hexagonal FeB₄(101̄0) [P6₃/mmc, hexagonal], 4.9 Å film by DFT (PBEsol) -> density of states within about 0.2 eV of the Fermi level 0.379 states/eV per atom, spin polarisation near the Fermi level -24.09 %, largest spin moment on one atom 0.850 μB
Ba₃Au₂Ge₄, (001)-cut slab, about 9 Å thick (on the ordered crystal's own axes), with Sr for the outermost Ba by DFT (PBEsol) -> density of states within about 0.2 eV of the Fermi level 0.717 states/eV per atom